DFT results

LaRuSi2 (010) [P21/m], 6.1 Å slab by DFT-r2SCAN => DOS within ~0.2 eV of E_F 0.502 states/eV per atom
Ti4MoN4 [I4/m], (100) surface, 9.9 Å film by DFT-HSE06 => DOS within ~0.2 eV of E_F 0.354 states/eV per atom